Calculated properties

Cs2OsCl6 (Fm-3m), (110) surface, 10.8 Å film by TASK -> electron affinity 5.06 eV
Mg2ZnO3 (Cmc21), (100) surface, 9.8 Å film by DFT (r2SCAN) -> electron affinity 2.55 eV
ordered BeSn<sub>0.5</sub>Ge<sub>0.5</sub>P<sub>2</sub>(100) (I-4), thickness t = 5.3 Å by DFT (LDA) (remark: doubtful: the cells may differ in a second way, such as a distortion that only some of them made, so their differences needn't come from the stated change) -> electron affinity 4.61 eV
ordered CdS<sub>0.5</sub>Se<sub>0.5</sub>(110) (I4<sub>1</sub>/amd), thickness t = 3.9 Å by DFT-PBEsol -> electron affinity 4.32 eV
Al4CO4 (Cmc21), (110) surface, 9.6 Å film by HSE06@PBE -> electron affinity 3.76 eV
ordered ZrS<sub>0.5</sub>Se<sub>1.5</sub> (Pmn2<sub>1</sub>), ultrathin sheet, 2-layer slab by DFT (LDA) (remark: doubtful) -> electron affinity 5.46 eV
Sn5S6 (C2/m), (010) surface, 11.2 Å film by DFT (r2SCAN) -> electron affinity 4.35 eV
Ag<sub>2</sub>HgSiS<sub>3</sub>Se(010) (Cm), thickness t = 7.9 Å by hybrid DFT (HSE06) -> electron affinity 4.16 eV
potassium hexafluorobromate(11-20) (R-3m), thickness t = 3.8 Å by HISS+SOC -> electron affinity 3.77 eV
PtTeCl<sub>2</sub>, ultrathin sheet by DFT (r2SCAN) -> electron affinity 5.35 eV
Ca<sub>2</sub>MgO<sub>3</sub>(001) (Immm), thickness t = 19.5 Å by rMS-RPBEl -> electron affinity 0.92 eV
ordered Sc<sub>0.5</sub>In<sub>0.25</sub>Al<sub>0.25</sub>N(110) (P4/mmm), thickness t = 6.7 Å by DFT (r2SCAN) -> electron affinity 3.31 eV
Ag<sub>2</sub>HgGeSe<sub>2</sub>Te<sub>2</sub>(110) (Fmm2), thickness t = 6.1 Å by GAM (remark: doubtful: the cells may differ in a second way, such as a distortion that only some of them made, so their differences needn't come from the stated change) -> electron affinity 4.24 eV
Hf2RuPdBi2 (I-42d), (010) surface, 4.5 Å film by DFT (r2SCAN) -> electron affinity 3.79 eV
ZrS2I2 (C2/m), sheet, 2 layers by r2SCAN+D3(BJ)-ATM -> electron affinity 4.59 eV
MgAg<sub>2</sub>GeS<sub>4</sub>(100) (I-4), thickness t = 8.5 Å by DFT-PBEsol -> electron affinity 4.75 eV